Simulation summary

When the (01-12) facet of rhombohedral SnLa2CaO6 (R3) is calculated with DFT (r2SCAN), the surface energy is 0.9 J/m2.